Co3Cu (space group P4/mmm) by SevenNet-l3i5 (machine-learned potential) -> lowest optical phonon at the zone centre (negative if imaginary) 119.0 cm⁻¹